* InGa3AlP5 (R3m), on the lattice of InGa3AlAs5: HSE06 computed direct band gap 1.353 eV